DFT results

1. silver lanthanum double molybdate (LaAgMo2O8) [P-3m1]: r2SCAN shifted to the HSE06 gap energy at which direct absorption first reaches 1 per micrometre 4.75 eV, theoretical onset–gap separation (E_onset − E_gap) 0.00 eV, energy at which direct absorption first reaches 10 per micrometre 4.77 eV, direct absorption coefficient at 589 nm 0.00 per μm, theoretical maximum power conversion efficiency of a 0.5 μm thick solar cell from direct absorption 0.0 %
2. zirconolite-2M (Ti2ZrCaO7): r2SCAN shifted to the HSE06 gap energy at which direct absorption first reaches 1 per micrometre 4.69 eV, theoretical onset–gap separation (E_onset − E_gap) 0.09 eV, energy at which direct absorption first reaches 10 per micrometre 5.02 eV, direct absorption coefficient at 589 nm 0.00 per μm, theoretical maximum power conversion efficiency of a 0.5 μm thick solar cell from direct absorption 0.0 %
3. C26H38N6S2 [P-1]: r2SCAN+rVV10 shifted to the HSE06 gap energy at which direct absorption first reaches 1 per micrometre 4.68 eV, theoretical onset–gap separation (E_onset − E_gap) 0.12 eV, energy at which direct absorption first reaches 10 per micrometre 5.22 eV, direct absorption coefficient at 589 nm 0.00 per μm, theoretical maximum power conversion efficiency of a 0.5 μm thick solar cell from direct absorption 0.0 %
4. KZn4(BO3)3 [P2/c]: r2SCAN shifted to the HSE06 gap energy at which direct absorption first reaches 1 per micrometre 5.43 eV, theoretical onset–gap separation (E_onset − E_gap) 0.67 eV, energy at which direct absorption first reaches 10 per micrometre 6.62 eV, direct absorption coefficient at 589 nm 0.00 per μm, theoretical maximum power conversion efficiency of a 0.5 μm thick solar cell from direct absorption 0.0 %